Simulation summary

Task: estimate the B3LYP-D4/C-PCM result for the transition state in the aqueous cleavage of the Al-N bond of Al(OH)2(H2O)-NHAl(OH)2(H2O) (a cluster model of AlN) by OH⁻ (3 further explicit waters, etchant at 1 mol/L, hydrolysis; at this point: Al-N breaks).
Answer: interatomic distance r(Al-N) for the bond to the departing group 2.892 Å and absolute value of the imaginary frequency 131 cm⁻¹

Task: estimate the HSE06 ΔSCF result for an added O atom (bonded to 1 H at 0.97 Å, 1 Ga at 1.93 Å and 1 In at 2.45 Å; 2.9 Å into the In0.5Ga0.5As from the interface) at O on As's site with added H (charge +2; 3.0 Å into the In0.5Ga0.5As from the interface) in a stack of Al2O3-covered, arsenic-terminated In0.5Ga0.5As(001) (remark: atoms' shifts narrowly missed their lab check; one small model of the interface; the alloy is an ordered stand-in; includes this model's interface dipole).
Answer: ΔEB(O 1s) referenced to the average line position inside the a-Al2O3 layer without the defect -0.41 eV

Task: estimate the DD-RSH-CAM result for H on N's site in YAl3N4 [Cm] (an ordered alloy, on the 2a site with 2 Al + 2 Y neighbours at a mean 1.99 Å).
Answer: (+/2+) double donor level above the valence band 2.46 eV, (+/2+) double donor level below the conduction band 1.81 eV, (0/+) donor level above the valence band 2.86 eV and (0/+) donor level below the conduction band 1.41 eV

Task: estimate the r2SCAN meta-GGA result for the H_i–V_O center in wurtzite ZnO [P63mc] (charge state +1) (remark: such values missed their lab check, which had only other elements; the H fills the vacancy).
Answer: initial-state contribution to the Zn 2p XPS binding-energy shift from the pristine crystal, averaged over 3 atoms 1.9 Å from the defect centre 1.31 eV, defect-induced change in the 2p binding energy of one zinc atom 2.4 Å from the center of the defect (initial-state model, relative to the perfect crystal) 1.35 eV and defect-induced change in the 2p binding energy of one zinc atom 3.2 Å from the center of the defect (initial-state model, relative to the perfect crystal) 0.38 eV

Task: estimate the HSE06 ΔSCF on r²SCAN+rVV10 geometries result for a C atom (in C4H10Al; bonded to 3 H and C; one of 2 alike) of reacted AlEt3 (split into C4H10Al (on O) and C2H5 (on Si)) on dehydrated a-SiO2 (strained, exposed Si sites, 1.4 free OH nm⁻²) (adsorbed at an areal density of 0.69/nm²) (remark: its lab check passed, but had no case like this; one small patch, and a learned potential made the glass; the surface is metastable, as it has a lower form; other products may be lower).
Answer: C 1s binding energy (referenced to the vacuum level of the adsorbate-free surface, calibrated to one measured line) 290.11 eV

Q: What does r²SCAN ΔSCF on HSE06 geometries give for an N atom (bonded to 2 Si at 1.62 to 1.65 Å with an angle of 140°; 3.2 Å from the defect's centre; 2.5 Å into the amorphous Si3N4 from the interface) at a Si dangling bond (backed by two N and one O) (charge -1; 0.2 Å into the amorphous Si3N4 from the interface) in a stack of SiO2 on the Si3N4 substrate (remark: atoms' shifts narrowly missed their lab check; one small model of the interface)?
A: The ΔEB(N 1s) referenced to the average line position inside the a-Si3N4 layer without the defect is -2.31 eV.

Task: estimate the PBEsol on r²SCAN+rVV10 geometries result for an unsupported 6-cation-layer ZrO2 (001) slab cleaved from the tetragonal P42/nmc phase (each surface loses 1 O per 26 Å² cell and gains 2 F per O lost, hkl referred to a 3.6 × 3.6 × 5.2 Å cell) (remark: not checked against measurements).
Answer: bulk energy difference ΔE, parent phase minus monoclinic (P21/c) phase 78.7 meV per cation

Task: estimate the HSE06-D3(BJ)//r²SCAN+rVV10 result for the etch step (*GeH)(*Si)2SiH + HF(g) → (*Si)2SiHF + *GeH2 (HF breaking the Si-Ge dimer bond) on H-covered Si0.5Ge0.5(100) surface (2×1, 1 H on each dimer atom) (1.22 nm² surface cell, reaction at Si breaking its 2.46 Å bond, initial-state bond distances 1.49 Å (H), 2.35 Å (Si), 2.36 Å (Si) and 2.46 Å (Ge)) (remark: not checked against measurements; one random arrangement of the alloy).
Answer: reactant adsorption energy (negative if bound) -0.15 eV and reaction energy from separated reactants to product -1.02 eV

Q: What does r²SCAN+rVV10 give for one Kr atom in PSG with a 1:8 P:Si atomic ratio (modeled as Si32P4O74) (at the bottleneck of one simulation cell, centered 2.84 Å from the nearest atom of the unperturbed glass, shortest guest–host contact Kr···O 3.00 Å) (remark: the glass is a bond-switching model; bonds of the glass change; the gas only turns or shifts at the saddle; counted from a lower form of the glass)?
A: The site-to-site jump distance across the barrier is 0.1 Å, the maximum host-atom displacement between the endpoints of the migration step is 2.4 Å, the diffusion barrier of that individual hop from its less stable site, with coarser settings is 0.81 eV and the single-hop migration barrier from the deeper site (coarser settings) is 1.06 eV.

Q: What does RPBE on rescaled rev-vdW-DF2 geometries give for a single Ru dopant replacing a host atom 1.2 Å under the Rh(110) surface (remark: the same calculation in rev-vdW-DF2 missed its lab check on pure metals)?
A: The substitutional formation energy E_form (Ru supplied by solid ruthenium, Rh removed to solid rhodium) is 0.04 eV and the segregation energy relative to the equivalent site 5.2 Å below the surface (negative if this site is favored) is 0.00 eV.

Q: What does r2SCAN meta-GGA give for an O atom (bonded to 2 Ga and 2 Zn; 2.67 Å from the defect) at an O vacancy holding one H (charge +1; as H on metal; the missing O was bonded to 3 Ga and 1 Zn; nearest metals Ga at 1.8 Å, Ga at 2.2 Å, Ga at 2.3 Å, Zn at 2.3 Å and Ga at 2.9 Å) in amorphous In-Ga-Zn oxide (In:Ga:Zn = 1:3:2) (remark: such values missed their lab check; a learned potential made the glass)?
A: The ¹⁷O quadrupolar coupling constant C_Q is 2.78 MHz and the ηQ is 0.69.

Task: estimate the HSE06 + transition-state theory with r²SCAN prefactors result for H interstitial in amorphous In-Ga-O (In:Ga = 1:2) (site-averaged value) (remark: a learned potential made the glass; not checked against measurements; in r2SCAN it would probably ionise first at some sites; a larger cell would probably lower r2SCAN's barrier at most sites).
Answer: lg(k/s⁻¹) at 100 °C of the lowest-barrier reaction turning metal-bound H into hydroxyl, q = -1 -3.0, lg(k/s⁻¹) at 250 °C of the lowest-barrier reaction turning metal-bound H into hydroxyl, q = -1 1.7 and lg(k/s⁻¹) at 400 °C of the lowest-barrier reaction turning metal-bound H into hydroxyl, q = -1 4.3

Task: estimate the RPBE + Boltzmann transport with electron-phonon scattering result for BaSn [Cmcm] (unit cell chosen so that c < a < b) (remark: the same calculation in r2SCAN missed its lab check on Hall coefficients for a constant mean free path; so anisotropic that a polycrystal's value can lie far from the mean; the functionals disagree on the Hall coefficient's sign).
Answer: low-field Hall coefficient R0 for H ∥ a at T = 295 K -19.9 ×10⁻¹⁰ m³/C, low-field ordinary Hall constant at 295 K for a field applied along the b direction (positive if hole-like) 14.4 ×10⁻¹⁰ m³/C, low-field ordinary RH (295 K, H ∥ c) -36.9 ×10⁻¹⁰ m³/C, ordinary Hall coefficient R0 in the weak-field limit at 295 K, averaged over directions (negative for electron-like carriers) -14.1 ×10⁻¹⁰ m³/C and phonon-limited Hall mobility at 295 K from direction-averaged transport coefficients 23 cm²/Vs

Q: What does HSE06 + a hydrogenic model with r²SCAN's band mass give for the point defect P_Se in orthorhombic GeSe (remark: not checked against measurements)?
A: The (-/0) acceptor level above the valence band is 0.04 eV and the (-/0) acceptor level below the conduction band is 1.32 eV.

Task: estimate the r²SCAN+rVV10 result for a free-standing (111) film of 5 cation layers cut from monoclinic (P21/c) Hf0.5Zr0.5O2 (Hf and Zr in alternate planes, with 3 HCl taken up on each face per 49 Å² cell) (remark: not checked against measurements; sensitive to the arrangement of H).
Answer: mean bond length of Cl bound to 1 cation (at the face with the higher vacuum level) 2.47 Å, mean Bader charge of Cl bound to 1 cation (at the face with the higher vacuum level) -0.66 e, avg. O bond length (O CN = 3, higher-E_vac side) 2.09 Å, mean net atomic charge from Bader analysis for oxygen bonded to 3 cations at the surface with the higher vacuum energy level -1.30 e, avg. O bond length (O CN = 4, higher-E_vac side) 2.20 Å and mean net atomic charge from Bader analysis for oxygen bonded to 4 cations at the surface with the higher vacuum energy level -1.35 e

Task: estimate the scalar-relativistic MP2 result for the magnesium–zirconium neutral-atom pair in isolation (state: lowest found, energy reference: free atoms) (remark: not checked against measurements).
Answer: pair interaction energy at an interatomic distance of 0.25 Å 5613.1 eV, pair interaction energy at an interatomic distance of 0.3 Å 3655.5 eV, pair interaction energy at an interatomic distance of 0.35 Å 2501.8 eV, pair interaction energy at an interatomic distance of 0.4 Å 1790.1 eV, pair interaction energy at an interatomic distance of 0.45 Å 1322.9 eV and pair interaction energy at an interatomic distance of 0.5 Å 987.4 eV

Task: estimate the B2GP-PLYP-D3(BJ)//ωB97X-D3(BJ) result for F⁺ fragment ion production via e⁻ + CH2FCF3 → CF3CH2 + F⁺ + 2e⁻ in the gas phase (parent molecule: 1,1,1,2-tetrafluoroethane) (remark: this method's mean absolute error is over its lab check's limit).
Answer: thermochemical reaction threshold ΔE(0 K) 21.97 eV

Q: What does r²SCAN+rVV10 give for one Xe atom in amorphous C96H54 (a-C:H, [H] = 36 at.%) (diffusion bottleneck of a single cell, 15-atom C ring, center 0.39 Å from the nearest atom of the guest-free host, shortest contact d(Xe–C) = 2.04 Å) (remark: the glass is a bond-switching model; the gas is partly an ion, which semilocal DFT favours)?
A: The site-to-site jump distance across the barrier is 7.2 Å, the maximum host-atom displacement between the endpoints of the migration step is 3.4 Å, the diffusion barrier of that individual hop from its less stable site, with coarser settings is 6.68 eV and the single-hop migration barrier from the deeper site (coarser settings) is 7.16 eV.

Q: What does HSE06 (partly with r²SCAN force constants) + T-matrix and Boltzmann transport give for Fe on Ga's site in beta-Ga2O3 [C2/m] (octahedral Ga site, neutral, 5 unpaired electrons, 1e20 defects/cm³, axes b < c < a) (remark: the same calculation in r2SCAN missed its lab check; leaves out scattering by the defect's spin or reorientation; the change in the bonds probably reaches beyond the atoms calculated)?
A: The κL along a at 300 K is 12.2 W/m-K, the lattice thermal conductivity along the b axis at 300 K is 19.8 W/m-K and the phonon thermal conductivity normal to the (001) plane at 300 K is 16.4 W/m-K.

Task: estimate the transition-state theory on r²SCAN+rVV10 result for the reaction Mo(NMe2)4 → C8H23MoN4* + H* (by C-H scission, on the surface's metal atoms; Mo(NMe2)4 = tetrakis(dimethylamido)molybdenum) at a full inhibitor layer of butanethiol (bound by BuSH → C4H9S* + ½ H2; 5.6 per nm²) on TiN(100) (clean surface) (1.78 nm² supercell, gas pressure 10 Pa) (remark: not checked against measurements; from a constrained structure, not a true saddle; its electronic state is in doubt; the reference layer relaxed to a lower form; with estimated vibrations).
Answer: Arrhenius activation energy Ea with the adsorbed state as initial state, T = 250 °C 6.12 eV, log10 of the prefactor of the reaction from the adsorbed state in s⁻¹ at 250 °C 8.0, log10 k_fwd (k_fwd in s⁻¹, adsorbed reactant) at 250 °C -50.9 and log10 of the reactive sticking coefficient at 250 °C -65.0

Q: What does r²SCAN-D4//ωB97X-D3(BJ) give for the gas-phase dissociative ionization e⁻ + iPr-fmd → (CH3)2CHNCH⁺ + NiPr + 2 e⁻ (parent molecule: the neutral radical of the N,N'-diisopropylformamidinato ligand) (remark: not checked against measurements)?
A: The thermochemical reaction threshold ΔE(0 K) is 9.77 eV.

Q: What does rev-vdW-DF2//r²SCAN+rVV10 give for an inhibitor layer of butanal (bound by butanal → C4H7O* + ½ H2) on clean Pt(111) (supercell area of 1.67 nm²) (remark: r2SCAN+rVV10 missed its lab check on layers' densities and losses)?
A: The number of molecules per unit area at saturation (until sites run out or further molecules gain over 0.9 eV less than the first) is 5.4 molecules per nm².

Task: estimate the ωB97X-D3(BJ) result for gaseous GeH2F2 (name: difluorogermane).
Answer: Hirshfeld charge q(Ge) 0.54 e, Hirshfeld charge per H atom -0.03 e and Hirshfeld charge per F atom -0.24 e

Task: estimate the r²SCAN+rVV10//rev-vdW-DF2 result for the surface reaction CH3C(CH3)N* + O* ⟶ CH3C(CH2)N* + OH* on the Mo(111) slab (remark: not checked against measurements).
Answer: reaction energy relative to isolated adsorbed species, without coadsorbate interactions 0.01 eV